We ran r2SCAN meta-GGA on ZrTa8Nb2 (C2/m) and found that its intensity reflection coefficient at 450 nm is 44 %, its intensity reflection coefficient at 550 nm is 40 %, its intensity reflection coefficient at 633 nm is 56 % and its intensity reflection coefficient at 650 nm is 61 %.
We ran HSE06 hybrid DFT on C12H5Cl5 (P-1, triclinic) and found that its calculated smallest valence-to-conduction band separation at the same k-point is 4.47 eV and its calculated SOC-corrected band gap is 4.36 eV.
We ran r2SCAN+rVV10 on AuAgK2Te2 (P-6m2, hexagonal) and found that its mean atomic volume is 31 A^3/atom.
We ran r2SCAN meta-GGA on Al4ZnLa5 (P4/mmm, tetragonal) and found that its Al 3p orbital occupancy per atom is 1.9 and its centre of gravity of the occupied Al 3p states with respect to the Fermi energy is -1.40 eV.
When NiY2Ge6 (Amm2, orthorhombic) is calculated with r2SCAN meta-GGA, the bulk modulus is 90 GPa.
When Ru2NiScC (P4/mmm, tetragonal) is calculated with r2SCAN meta-GGA, the unscreened plasma energy of the conduction electrons is 3.07 eV, the unscreened plasma energy (minimum over polarisation directions) is 1.84 eV, the position of the lowest plasmon resonance is 14.03 eV, the total solar absorptance of an opaque surface is 47 %, the light transmittance τv of a 10 nm layer is 23 % and the hyperbolic bandwidth is 0.00 eV.
When In11Ba3 (Immm, orthorhombic) is calculated with r2SCAN meta-GGA, the shortest In–In distance is 2.93 Å and the minimum barium–indium bond distance d_min is 3.60 Å.
When Rh3YC (Pm-3m, cubic) is calculated with r2SCAN meta-GGA, the Y 4d orbital occupancy per atom is 1.9, the centre of gravity of the occupied Y 4d states with respect to the Fermi energy is -3.26 eV, the Rh 4d orbital occupancy per atom is 8.1, the centre of gravity of the occupied Rh 4d states with respect to the Fermi energy is -2.96 eV, the C 2p orbital occupancy per atom is 3.1 and the centre of gravity of the occupied C 2p states with respect to the Fermi energy is -5.94 eV.
We ran HSE06 hybrid DFT on CrCaCs2Br6 (C2/m, monoclinic) and found that its calculated smallest valence-to-conduction band separation at the same k-point is 2.96 eV.
When Ag2(NO3)Cl (Pnma) is calculated with r2SCAN shifted to the HSE06 gap, the static index of refraction (electronic only) is 1.93, the ε_inf is 3.74, the optical constant n at 589 nm is 1.99, the long-wavelength Δn is 0.140, the refractive-index anisotropy at 589 nm is 0.168 and the Abbe no. is 21.
We ran r2SCAN meta-GGA on Ga2Zn9Ca3 (Immm, orthorhombic) and found that its hyperbolic bandwidth is 0.00 eV and its avg. Im ε_inter for λ from 800 to 2500 nm is 54.
When AgLiF4 (C2/m, monoclinic) is calculated with r2SCAN shifted to the HSE06 gap, the static index of refraction (electronic only) is 1.76, the ε_inf is 3.10, the optical constant n at 589 nm is 1.83, the long-wavelength Δn is 0.480, the refractive-index anisotropy at 589 nm is 0.555 and the Abbe no. is 14.
We ran r2SCAN+rVV10 on ZrTeS (Pm, monoclinic) and found that its ⟨V_Bader⟩(Zr) is 13.9 Å3, its ⟨V_Bader⟩(Te) is 35.5 Å3 and its ⟨V_Bader⟩(S) is 26.0 Å3.
We ran r2SCAN meta-GGA on Ga6InZn (Pmm2, orthorhombic) and found that its orbital-resolved DOS at EF for Zn 3d (eV⁻¹ per Zn atom) is 0.012, its orbital-resolved DOS at EF for In 5s (eV⁻¹ per In atom) is 0.092, its orbital-resolved DOS at EF for In 5p (eV⁻¹ per In atom) is 0.24, its orbital-resolved DOS at EF for Ga 4s (eV⁻¹ per Ga atom) is 0.083 and its orbital-resolved DOS at EF for Ga 4p (eV⁻¹ per Ga atom) is 0.28.
We ran HSE06 hybrid DFT on Ca3InN3 (P63/m) and found that its calculated smallest valence-to-conduction band separation at the same k-point is 1.80 eV and its calculated SOC-corrected band gap is 1.45 eV.
We ran r2SCAN meta-GGA on GaNi7 (Fm-3m, cubic) and found that its spontaneous magnetization is 0.54 T and its degree of spin polarisation at the Fermi energy is -65 %.
When Ba2OAtF (C2/m, monoclinic) is calculated with r2SCAN+rVV10, the E_above_hull is 0.0 meV/atom, the mass density is 5.94 g/cm^3 and the energy of formation including the spin-orbit interaction is -2.973 eV/atom.
When Pt2RhFe2 (C2/m, monoclinic) is calculated with r2SCAN meta-GGA, the μ_Fe is 3.33 μB, the μ_Rh is 0.83 μB and the μ_Pt is 0.42 μB.
When Fe2P-type NiCoP is calculated with r2SCAN meta-GGA, the rigidity modulus is 97.8 GPa, the Young's modulus is 258 GPa, the Poisson's coefficient ν is 0.32, the mass density is 7.81 g/cm^3, the incompressibility K is 235 GPa and the universal anisotropic index is 0.17.
We ran r2SCAN meta-GGA on Sc5La3O12 (Ia-3d, cubic) and found that its band-gap shift per unit pressure is -4.1 meV/GPa, its calculated dE_g/d ln V is 0.55 eV, its calculated direct band gap deformation potential ∂Eg,dir/∂ln V is 0.55 eV and its incompressibility K is 135 GPa.
We ran r2SCAN+rVV10 on C16H14K2N6O5 (C2, monoclinic) and found that its ⟨V_Bader⟩(K) is 20.1 Å3, its ⟨V_Bader⟩(C) is 9.5 Å3, its ⟨V_Bader⟩(O) is 18.2 Å3, its ⟨V_Bader⟩(N) is 12.8 Å3 and its ⟨V_Bader⟩(H) is 5.7 Å3.
We ran r2SCAN meta-GGA on BaSi2TeO8 (C2/m, monoclinic) and found that its electron DOS effective mass is 0.99 m_0, its effective conduction band density of states (300 K) is 2.5e+19 cm⁻³, its energy separation to the next conduction band is 3.07 eV, its effective hole mass is 2.6 m_0, its m*_DOS,h is 4.1 m_0 and its VB effective density of states at 300 K is 2.1e+20 cm⁻³.
We ran r2SCAN meta-GGA on Zn5Ir6Ge (Cmmm, orthorhombic) and found that its absorptive part of the interband relative permittivity at 3 eV is 12 and its absorptive part of the interband relative permittivity at 5 eV is 5.8.
We ran r2SCAN meta-GGA on Mn2FePt5 (Cmmm) and found that its Mn 3d orbital occupancy per atom is 5.5, its centre of gravity of the occupied Mn 3d states with respect to the Fermi energy is -3.14 eV, its Fe 3d orbital occupancy per atom is 6.4, its centre of gravity of the occupied Fe 3d states with respect to the Fermi energy is -4.07 eV, its Pt 5d orbital occupancy per atom is 9.1 and its centre of gravity of the occupied Pt 5d states with respect to the Fermi energy is -3.52 eV.